| Compound | Symmetry | Theory | Elastic Debye temperature θ_D [K] |
|---|---|---|---|
| InAlSbAs | Pmm2 | PBE | 253.5 |
| Ga3Al3P4As2 | Pmm2, no. 25 | PET-OMat-S (machine-learned potential) | 417.6 |
| HfTe2 | Pa-3 | rev-vdW-DF2 | 197.2 |
| ZnSiN2 (zinc silicon nitride) | P3m1, no. 156 | PBE | 662.8 |
| InGa7P5As3 | Cm, no. 8 | MACE-MPA-0 (machine-learned potential) | 346.9 |
| Al4P2AsSb | P-42m, no. 111 | r²SCAN | 425.3 |
| CoNi2B3 | Cmcm, no. 63 | PET-OMat-S (machine-learned potential) | 664.8 |
| Al3PAs2 | I-4m2, no. 119 | PBEsol | 420.6 |